First-principles data

Q: What does DFT (PBEsol) give for trigonal ZrAgKF6 (space group P312)?
A: The polycrystalline shear modulus in the Voigt-Reuss-Hill approximation is 7.54 GPa, the Hill-averaged Young's modulus is 20.28 GPa, the c11 is 41.63 GPa, the c12 is 28.82 GPa and the c13 is 15.93 GPa.

Task: estimate the DFT (PBEsol) result for orthorhombic GaInRb2H4 (space group Amm2).
Answer: B0 18 GPa

Q: What does MACE-MPA-0 (machine-learned potential) give for Sr2CN2ClBr (space group Cm)?
A: The ΔEf is -1.62 eV atom⁻¹.

Task: estimate the HSE06 hybrid DFT result for rhombohedral Au3RbSi (space group R3m).
Answer: calculated band-gap energy 0.26 eV